| compound | space group | system | method | remark | result | experiment |
|---|---|---|---|---|---|---|
| ordered InAs0.4Sb0.6 | R-3m | - | MACE-MPA-0 (machine-learned potential) | - | Hill shear modulus 18.93 GPa; Young's modulus E in the Hill approximation 50.40 GPa; elastic tensor component C11 74.79 GPa; elastic tensor component C12 34.97 GPa; elastic tensor component C13 41.48 GPa; elastic tensor component C33 63.63 GPa | - |
| Zr2S3 (zirconium sulfide) | C2/m | neutral vacant Zr site (site 3 of 3), 30-atom cell | HSE12 | - | DOS within ~0.4 eV of E_F 0.254 states/eV per atom | - |
| Os2PO5 | I4_1/amd | - | DFT (r2SCAN) | - | V/N 12 Å³ per atom | - |
| Y-Sc compound YSc4 | I4/m | (110) facet, 5.2 Å film | DFT (LDA) | - | vacuum work function 3.1 eV | - |
| LaPdAs (lanthanum palladium arsenide) | P6_3/mmc | (11-20) facet, 4.4 Å film | DFT (r2SCAN) | - | E_surf 1.1 J m⁻² | - |
| Mg-La-Pd-Zn compound MgLaPd2Zn | I-4m2 | (100) facet, 4.0 Å film | DFT-PBEsol | - | E_surf 1.1 J m⁻² | - |
| SrZnGa | Imm2 | neutral Ga vacancy, 24-atom cell | hybrid DFT (HSE06) | - | DOS within ~0.4 eV of E_F 0.398 states/eV per atom | - |
| tetragonal SrCuO2 | - | - | PBEsol+SOC | - | DOS within ~0.4 eV of E_F 0.220 states/eV per atom | - |
| Fe2C | Pbcm | - | GAM | - | net magnetization 1.3 μ_B/atom | Fe2C (ε): saturation moment per atom = 1.15 μB |
| Sr3InO (strontium indium oxide) | Pmma | neutral vacant Sr site (9-fold site), 30-atom cell | r²SCAN+D3(BJ) | - | DOS within ~0.4 eV of E_F 0.493 states/eV per atom | - |
| Rh-Co-Ni-Al compound RhCo3Ni2Al6 | Fmmm | Pd incorporated on the Ni sublattice, 1 in 4 | HISS | doubtful | spin polarization near E_F 11.33 %; net μ_spin per cell 8.181 Bohr magnetons | - |
| NdH2O2Cl | P2_1/m | - | GAM | - | highest spin magnetic moment among all atomic sites 3.082 Bohr magnetons | - |
| Sc5As4Se | C2/m | Bi incorporated on the As sublattice (site 2 of 2), 1 in 12 | hybrid DFT (HSE06) | - | DOS within ~0.4 eV of E_F 0.185 states/eV per atom | - |
| V2W2BC3 | Cm | - | DFT-PBEsol | - | computed energy gap 0.0 eV | - |
| MgCd2S3 (magnesium cadmium sulfide) | Cmc2_1 | (100) facet, 6.1 Å film | DFT (r2SCAN) | - | electron affinity χ 3.6 eV | - |
| Pd5NiGeSi2 | Amm2 | (010) surface, 5.6 Å film | DFT (r2SCAN) | - | DOS within ~0.2 eV of E_F 0.314 states/eV per atom | - |